Computed values

## LaY2Al9 [R-3m]
GGA-PBEsol results
elastic constant C33: 151.5 GPa
elastic constant C44: 41.52 GPa
ν_VRH: 0.267
polycrystalline longitudinal sound velocity: 5.952 km/s
S-wave velocity of the polycrystalline material: 3.357 km/s
θD from the mean sound velocity: 412.0 K

## KTlH2Br4 [I422]
B3LYP results
elastic constant C33: 15.05 GPa
elastic constant C44: 2.71 GPa
ν_VRH: 0.319
polycrystalline longitudinal sound velocity: 2.122 km/s
S-wave velocity of the polycrystalline material: 1.094 km/s
θD from the mean sound velocity: 116.0 K

## CuZn₂AlS₄ [I-42m]
GGA-PBEsol results
elastic constant C33: 114.7 GPa
elastic constant C44: 49.13 GPa
ν_VRH: 0.316
polycrystalline longitudinal sound velocity: 5.815 km/s
S-wave velocity of the polycrystalline material: 3.016 km/s
θD from the mean sound velocity: 379.1 K

## CaRhO₆I [P312]
GGA-PBEsol results
elastic constant C33: 111.1 GPa
elastic constant C44: 45.85 GPa
ν_VRH: 0.290
polycrystalline longitudinal sound velocity: 5.823 km/s
S-wave velocity of the polycrystalline material: 3.167 km/s
θD from the mean sound velocity: 448.9 K

## WRu₃Si₂ [P4/mmm]
GGA-PBEsol results
elastic constant C33: 479.8 GPa
elastic constant C44: 124.6 GPa
ħω_p (directional average): 5.571 eV
intraband plasma frequency ωp (E ∥ ab): 6.330 eV
Drude plasma energy ħω_p along the c axis: 3.600 eV
ρ0λ averaged over transport directions: 11.01 10⁻¹⁶ Ω m²

## MgSnSeO₆ [P312]
GGA-PBEsol results
elastic constant C33: 156.2 GPa
elastic constant C44: 41.32 GPa
ν_VRH: 0.291
polycrystalline longitudinal sound velocity: 6.192 km/s
S-wave velocity of the polycrystalline material: 3.361 km/s
θD from the mean sound velocity: 500.3 K

## MgLaCo2P2 [P-3m1]
r2SCAN meta-GGA results
elastic constant C33: 224.0 GPa
elastic constant C44: 77.95 GPa
ν_VRH: 0.255
polycrystalline longitudinal sound velocity: 6.059 km/s
S-wave velocity of the polycrystalline material: 3.477 km/s
θD from the mean sound velocity: 459.8 K

## LiCa₂NTe [P4/mmm]
GGA-PBEsol results
elastic constant C33: 92.76 GPa
elastic constant C44: 48.71 GPa
ν_VRH: 0.187
polycrystalline longitudinal sound velocity: 5.597 km/s
S-wave velocity of the polycrystalline material: 3.474 km/s
θD from the mean sound velocity: 421.9 K

## Y₆Pd₂LiZn₃ [I4mm]
GGA-PBEsol results
elastic constant C33: 98.61 GPa
elastic constant C44: 37.90 GPa
ν_VRH: 0.282
polycrystalline longitudinal sound velocity: 4.359 km/s
S-wave velocity of the polycrystalline material: 2.404 km/s
θD from the mean sound velocity: 285.9 K

## LiAg₄Br₅ [I4/m]
GGA-PBEsol results
elastic constant C33: 71.08 GPa
elastic constant C44: 8.31 GPa
ν_VRH: 0.386
polycrystalline longitudinal sound velocity: 3.137 km/s
S-wave velocity of the polycrystalline material: 1.353 km/s
θD from the mean sound velocity: 161.2 K

## Zr₄Mo [I4/m]
GGA-PBEsol results
elastic constant C33: 196.4 GPa
elastic constant C44: 33.61 GPa
ħω_p (directional average): 4.579 eV
intraband plasma frequency ωp (E ∥ ab): 4.416 eV
Drude plasma energy ħω_p along the c axis: 4.888 eV
ρ0λ averaged over transport directions: 8.934 10⁻¹⁶ Ω m²

## Ca₂Cu₂AsSb [P-6m2]
DFT-LDA results
elastic constant C33: 76.12 GPa
elastic constant C44: 36.39 GPa
ν_VRH: 0.244
polycrystalline longitudinal sound velocity: 4.765 km/s
S-wave velocity of the polycrystalline material: 2.773 km/s
θD from the mean sound velocity: 335.1 K

## BaSr₂ZrAl₂O₉ [P-3m1]
GGA-PBEsol results
elastic constant C33: 263.3 GPa
elastic constant C44: 82.08 GPa
highest Gamma-point phonon wavenumber of the calculated cell: 767.4 1/cm
ΔE_mix vs. P-3m1 Sr₃ZrAl₂O₉ and P-3m1 Ba₃ZrAl₂O₉: 7.390 meV/atom
ν_VRH: 0.279
polycrystalline longitudinal sound velocity: 6.931 km/s

## V2Ru3Cu [P4/mmm]
GGA-PBEsol results
elastic constant C33: 385.2 GPa
elastic constant C44: 104.1 GPa
ħω_p (directional average): 3.973 eV
intraband plasma frequency ωp (E ∥ ab): 4.152 eV
Drude plasma energy ħω_p along the c axis: 3.591 eV
ρ0λ averaged over transport directions: 15.43 10⁻¹⁶ Ω m²

## BaFe₂SbAs [I4mm]
HSE06 hybrid DFT results
remark: doubtful: a missing or small moment may come from starting with too little spin, or none
elastic constant C33: 62.39 GPa
elastic constant C44: 45.93 GPa

## In₂AlBSb₄ [P-42m]
GGA-PBEsol results
elastic constant C33: 79.03 GPa
elastic constant C44: 34.51 GPa
highest Gamma-point phonon wavenumber of the calculated cell: 458.1 1/cm
ν_VRH: 0.289
estimated Vickers hardness (empirical correlation): 4.061 GPa
polycrystalline longitudinal sound velocity: 4.055 km/s